At the r²SCAN on HSE06 geometries level, the Ga-N pair (Ga_Al–N_O) in theta-aluminum oxide (C2/m, No. 12) (charge 0, spin 1/2, on the Al site with 4 O at a mean 1.77 Å and the O site with 3 Al at a mean 1.79 Å, about C1 symmetry, nucleus: Ga with 3 O at 1.82 to 1.86 Å and 1 N at 1.85 Å, part of the defect, 1.85 Å from the atom with the most spin) (remark: the isotropic part lacks core polarization; in a test radical the isotropic part was over 25% off the all-electron value) shows an isotropic ⁶⁹Ga hyperfine coupling a of -138 MHz and an axial ⁶⁹Ga hyperfine coupling b (A∥ = a + 2b) of 3.76 MHz.

According to harmonic transition-state theory on optB88-vdW//rev-vdW-DF2, O transfer to the surface (WOCl4* → WCl4* + O*) on the Si-terminated (112) slab of tetragonal WSi2 with a preadsorbed I layer of 5.6 atoms nm⁻² (slab cell with a surface area of 1.24 nm²) (remark: the same calculation in rev-vdW-DF2 missed its lab check on clean surfaces' barriers; the layer has a lower arrangement that the search missed; the barrier may be too high, as the path starts above the reactants' lowest state; the surface itself rearranges; the layer rearranges into a higher form than its reference, and a lower one may exist; may include a further rebuilding of the surface; may be too fast, as any rise to the separated fragments isn't counted) has a log10 of the reaction probability per collision from the gas (300 °C, if the layer doesn't block it) of -7.8.

At the BEEF-vdW on rescaled rev-vdW-DF2 geometries level, a layer of atomic O on the Sc-terminated ScSi(010) surface (axes c < a < b, 10.3 O atoms/nm²) (remark: the same calculation in rev-vdW-DF2 missed its lab check on pure metals; metastable, as a structure with a displaced host atom lies lower) shows a mean adsorption energy per O atom (O taken from gaseous H2O minus H2, negative if exothermic) of -1.64 eV.

At the RPBE level, a Ga dangling bond (backed by three N) near the interface of SiO2 on the polar faces of Al0.25Ga0.75N (0.6 Å into the Al0.25Ga0.75N from interface 1, the metal face, (0001), of Al0.25Ga0.75N against SiO2, total charge 0, reaction: among the atoms of Ga-H + H2O, a step that breaks Ga-H and O-H and forms Ga-O and H-H) (remark: one path at one site in one model; a more direct path may be much lower; not checked against measurements) shows a forward barrier of 0.85 eV and a reverse barrier of 0.10 eV.

At the HSE06 level, interstitial H in amorphous In2O3 (in cells of 150 atoms) (mean over samples, E_F = E_CBM, vs. ½H2) (remark: a learned potential made the glass; not checked against measurements) shows a formation energy at the most stable site (charge +1) of -1.73 eV and a formation energy at the most stable site (charge -1, counting only the hydride at -1) of 1.31 eV.

According to rev-vdW-DF2, an ordered monolayer of the carboxylic acid C12H24O3 (R-COOH → RCOO* + ½ H2, R = 11-hydroxyundecyl) on unmodified silver (111) (Γ = 5.56 molecules nm⁻², 2/cell) (remark: this kind of calculation missed its lab check; such changes were mostly too negative) has a change in work function on coating of 0.38 eV.

According to DD-r²SCAN + one-dimensional multiphonon theory with HSE06 coupling, O on Si's site in diamond cubic Si (Fd-3m) (net spin 0 μB at charge 0 and 1 μB at charge -1) (remark: it has rearranged away from the named sites; such values missed their lab check badly, and real capture can be far faster) has a direct multiphonon capture cross-section at 300 K (electron capture at charge 0) of 1.4e-15 cm².

At the DD-r²SCAN level, B on Be's site next to interstitial H in wurtzite BeO (P63mc) (in its lowest form at each charge) (remark: not checked against measurements) shows a lowest principal value of the elastic dipole (positive if it expands the crystal) (charge 0) of 2.7 eV, a middle principal value of the elastic dipole (positive if it expands the crystal) (charge 0) of 3.8 eV and a highest principal value of the elastic dipole (positive if it expands the crystal) (charge 0) of 12.0 eV.